{"formula": "AlH2(ads) → AlH(ads) + H(ads) on the Rh(111) surface", "xc": "harmonic transition-state theory on RPBE//rev-vdW-DF2", "log10 of the backward rate constant in site⁻¹ s⁻¹ at 300 °C and unit coverages": 12.9}
{"formula": "reaction SiN* → N* + Si* on Si-terminated TaSi2(10-12)", "xc": "harmonic transition-state theory on optB88-vdW//rev-vdW-DF2", "remark": "the same calculation in rev-vdW-DF2 missed its lab check on barriers; the surface itself rearranges", "log10 of the backward rate constant in site⁻¹ s⁻¹ at 300 °C and unit coverages": 6.2}